With rev-vdW-DF2, we obtain for scheelite strontium tungstate a hole mass (harmonic mean over directions) of 2.468 m_e.
Calculations on bütschliite K2CaC2O6 (uniaxial [1-100] strain of +1.5%) with GLLB-SC (remark: doubtful) yield a hole mass (harmonic mean over directions) of 3.130 m_e.
With GLLB-SC, we obtain for InGaN2 (space group P3m1) (uniaxial [0001] strain of -0.5%) a hole mass (harmonic mean over directions) of 0.259 m_e.
With LAK, we obtain for KCaCl3 (space group Pm-3m) (remark: doubtful) a hole mass (harmonic mean over directions) of 1.786 m_e.
Calculations on ZnCdSSe (space group Pm) with DFT-PBEsol yield a hole mass (harmonic mean over directions) of 0.231 m_e.
Calculations on Li2AgCl3 (space group Immm) ((100) biaxial strain, ε = +0.8%) with r²SCAN+D3(BJ) yield a hole mass (harmonic mean over directions) of 1.323 m_e.
Calculations on perovskite cesium cadmium fluoride ((001) biaxial strain, ε = -1%) with DFT-PBEsol (remark: doubtful) yield a hole mass (harmonic mean over directions) of 1.013 m_e.
With DFT-PBEsol, we obtain for SrAl2HfO6 (space group Imm2) (remark: doubtful) a hole mass (harmonic mean over directions) of 1.176 m_e.
Calculations on Ruddlesden-Popper Sr2ZrO4 (external pressure of 12 GPa) with DFT-PBE (remark: doubtful) yield a hole mass (harmonic mean over directions) of 1.309 m_e.
Calculations on laffittite (AgHgAsS3) ((001) biaxial strain, ε = -4.5%) with DFT-PBEsol yield a hole mass (harmonic mean over directions) of 0.771 m_e, an energy relative to the unstrained cell of 21.63 meV/atom and a mean in-plane stress, positive in tension of -3.395 GPa.
Calculations on a sheet of AgInI2 (+1.6% uniaxial strain along a shortest lattice vector) with LAK (remark: doubtful) yield a hole mass (harmonic mean over directions) of 0.904 m_e.
With PBE+D3(BJ), we obtain for Sn4S3Se5 (space group Cm) ((100) biaxial strain, ε = +1%) (remark: doubtful) a hole mass (harmonic mean over directions) of 0.766 m_e.